First-principles data

compound	case	method	remark	shortest distance from the molecule's Si to the surface's H [Å]
H/Si(100)-(2×1) at one H per dimer atom	SiH4 adsorbed, in-plane cell area 1.18 nm²	r2SCAN+rVV10	-	2.96
dimerized (100) face of Si₀.₅Ge₀.₅ (2×1 reconstruction, every dimer atom singly H-terminated)	SiH4 adsorbed, in-plane cell area 1.22 nm²	r2SCAN+rVV10	one random arrangement of the alloy	3.02
H/Ge(100)-(2×1) at one H per dimer atom	methylsilane adsorbed, in-plane cell area 1.28 nm²	r2SCAN+rVV10	-	2.96